Computed values

1. an O vacancy near the interface of amorphous La2O3 on amorphous SiO2, 2.4 Å into the amorphous La2O3 from interface 1, at a site bonded to 3 La: TASK (remark: one site in one model; shallow levels aren't counted; a charge that is stable in HSE06 wasn't tried in r2SCAN; a lower structure may be missing; a broken-symmetry spin state) stable charge with the Fermi level at the VBM of amorphous La2O3 2 e, stable charge with the Fermi level at the CBM of amorphous La2O3 -2 e